[r2SCAN-D4/SMD//B3LYP-D4] the aqueous cleavage of the Si-N bond of SiF3-N(SiH3)2 (a cluster model of silicon nitride) by OH⁻, 2 further explicit waters, etchant at 1 mol/L, associative path (remark: this method missed its lab check; the change with temperature is unreliable; ωB97M-V's Si-N barriers are far below those from measured etch rates): log10 of the Eyring rate per bond in s⁻¹ (80 °C, 1 mol/L of etchant) = 2.7